Simulation summary

## LaAu<sub>10</sub>Al<sub>2</sub> (#69)
r²SCAN results
n(Al 3p) per atom summed over filled states: 2.5
Al 3p-band center vs. E<sub>F</sub> (occupied states): -4.76 eV

## Ca(SH)Br (#186)
r²SCAN results
non-SOC r2SCAN band gap: 4.56 eV

## Cu<sub>2</sub>HgSiSeS<sub>3</sub> (#8)
r²SCAN results
electron mass 9° off the a-axis: 0.15 m0
electron mass parallel to the b-axis: 0.18 m0
conduction-band effective mass at 9° from the normal to the (001) plane: 0.22 m0

## Nb3Co2Si (Fd-3m)
r²SCAN results
saturation magnetic polarisation J<sub>s</sub>: 0.32 T
spin polarization P at the Fermi energy: 22 %

## Hf<sub>5</sub>TiC<sub>5</sub> (#12)
r²SCAN results
elastic modulus c<sub>11</sub>: 435 GPa
elastic modulus c<sub>12</sub>: 98.0 GPa
elastic modulus c<sub>13</sub>: 122 GPa
elastic modulus c<sub>22</sub>: 466 GPa
elastic modulus c<sub>23</sub>: 94.7 GPa
elastic modulus c<sub>33</sub>: 421 GPa

## In<sub>3</sub>Ta<sub>3</sub>O<sub>6</sub>(BO<sub>3</sub>)<sub>2</sub> (#189)
r²SCAN results
inverse volume compressibility: 173 GPa

## Cr₂MnC (Cmcm, no. 63)
r²SCAN results
V<sub>zz</sub>(Cr): -2.32 ×10²¹ V/m²
η<sub>Q</sub>(Cr): 0.10
magnitude of C<sub>Q</sub>(Cr): 8.40 MHz
highest Cr NQR frequency: 4.21 MHz
V<sub>zz</sub>(Mn): 1.68 ×10²¹ V/m²
η<sub>Q</sub>(Mn): 0.69

## Hg<sub>2</sub>TcBr<sub>8</sub> (#12)
r2SCAN+rVV10 results
mean atoms-in-molecules (AIM) basin volume for Hg: 21.4 Å³
mean atoms-in-molecules (AIM) basin volume for Tc: 13.8 Å³
mean atoms-in-molecules (AIM) basin volume for Br: 34.4 Å³

## La<sub>5</sub>YGa<sub>6</sub> (#65)
r²SCAN results
unscreened free-carrier plasma energy ħω_p: 3.35 eV
minimum unscreened plasma energy over polarizations: 3.19 eV
energy of the lowest-lying plasmon: 12.68 eV
−Re(ε)/Im(ε) at a wavelength of 633 nm: 0.23
α<sub>s</sub> (opaque sample): 37 %
visible transmittance T<sub>vis</sub> at a film thickness of 10 nm: 17 %

## CaYMgAg (#99)
r²SCAN results
Im ε<sub>inter</sub> at ħω = 3 eV: 6.6
Im ε<sub>inter</sub> at ħω = 5 eV: 3.7

## Rh3Pb2Se2 (R-3m)
r²SCAN results
Re ε<sub>r</sub> at 633 nm wavelength: 3.1
ε<sub>2</sub> at 633 nm: 15

## Ag<sub>4</sub>SBr<sub>2</sub> (#11)
r2SCAN+rVV10 shifted to the HSE06 gap results
principal refractive index at 589 nm (axis inclined 32° to c): 2.60
index of refraction along b at a wavelength of 589 nm: 2.76
refractive index at 589 nm for light polarized at 17° to a: 2.88